Simulation summary

Task: estimate the PBEsol result for SrRhZnAl₂ in I4mm, tetragonal.
Answer: bulk modulus 72 GPa

Task: estimate the PET-OMat-S+D3(BJ) (machine-learned potential) result for KNaS in P4/nmm, tetragonal.
Answer: bulk modulus 25 GPa